First-principles data

Formula	Space group	System	Method	Remark	Result
MgCd4ZnS6	P3m1	neutral S vacancy (site 2 of 6), 36-atom cell, from the pure elements	DFT (r2SCAN)	-	formation energy 2.85 eV
ordered CdS$_{0.75}$Se$_{0.25}$	No. 166	$\mathrm{Br_{S}}$ center (site 2 of 2), 1 in 12	DFT (PBEsol)	-	density of states within about 0.4 eV of the Fermi level 0.065 states/eV per atom
SiC$_{2}$(11$\bar{2}$0)	No. 164	4.4 Å film	RPBE	-	electron affinity 4.46 eV
ordered SnS$_{0.5}$Se$_{1.5}$	No. 164	nanosheet, 2 layers	PBE+D3(BJ)	-	cleavage energy 0.38 J/m²
intermetallic TiAu$_{4}$(110)	No. 87	9.1 Å film	DFT (r2SCAN)	-	density of states within about 0.2 eV of the Fermi level 0.699 states/eV per atom
ordered W$_{0.5}$Mo$_{0.5}$Si$_{2}$	No. 12	-	PET-MAD-S 1.6 (machine-learned potential)	-	formation energy -0.39 eV per atom
ordered Al$_{0.5}$Ga$_{0.5}$N(11$\bar{2}$0)	No. 156	6.3 Å film	DFT (PBEsol)	-	ionization potential 5.91 eV
ordered Mg$_{0.5}$Zn$_{0.5}$O	No. 166	neutral $\mathrm{H_{i}}$ center, 28-atom cell	DFT (PBEsol)	-	largest shift of a host atom 0.227 Å
AlAs	I-4m2	neutral Al vacancy, under +1.5% of biaxial strain in the (001) plane, 32-atom cell	DFT (PBE)	-	mean outward shift of the defect site's first shell of neighbours -0.057 Å; largest shift of a host atom 0.064 Å
InAlAsBi	R3m	-	DFT (r2SCAN)	-	volume 30.2 Å³ per atom
intermetallic Zr$_{4}$CoAu(100)	No. 97	13.3 Å film	RPBE	-	work function 3.02 eV
Sc5N4P	R-3m	neutral Sc vacancy (site 2 of 3), 30-atom cell, from the pure elements	PET-OMat-S (machine-learned potential)	-	formation energy 5.74 eV
rocksalt MgSe(110)	No. 225	7.8 Å film	vdW-DF	-	electron affinity 3.86 eV
GeSnSiN$_{4}$	No. 24	-	HSE06@PBE	-	calculated band gap 3.01 eV
ordered Hf$_{0.25}$Ti$_{0.75}$(100)	No. 44	4.5 Å film	DFT (PBE)	-	density of states within about 0.2 eV of the Fermi level 1.730 states/eV per atom
HfPtS$_{2}$Se$_{2}$	No. 6	nanosheet, 2 layers	rev-vdW-DF2	doubtful: the gap is so narrow that the bands may be inverted	mean electron effective mass 0.49 electron masses